## parallel bilayer of CdI2-type ZnBr2 on SnS2 midway between AbC AbC and AbC BcA stacking, sites labeled bottom to top, uppercase for anions and lowercase for cations, strained to the same lattice parameter
HSE06-D3(BJ) on r2SCAN+rVV10 geometries results
remark: not checked against measurements; sensitive to the layer spacing, which this method didn't relax
stacking energy relative to AbC AbC: 19.36 meV per unit cell

## AbC CaB-derived SnSSe/ZrSe2 bilayer with the upper SnSSe layer translated by 5/12 of the long diagonal, Se-Sn-S from the bottom, upper-case anion and lower-case cation sites, lettered from below, strained to a common lattice, AbC AbC located at 1/3
r2SCAN+rVV10 results
remark: not checked against measurements
stacking energy relative to AbC AbC: 10.58 meV per unit cell
vdW gap d_vdW (atomic plane to atomic plane): 3.180 Å
electrostatic potential jump from the vacuum below to the vacuum above: -276.7 mV

## PtSSe/PtSe2 heterobilayer (PtSSe on top, ordered Se-Pt-S from the bottom) at the midpoint between the AbC AbC and AbC BcA stackings, sites labeled bottom to top, uppercase for anions and lowercase for cations, strained to the same lattice parameter
HSE06-D3(BJ) on r2SCAN+rVV10 geometries results
remark: not checked against measurements; sensitive to the layer spacing, which this method didn't relax
stacking energy relative to AbC AbC: 62.56 meV per unit cell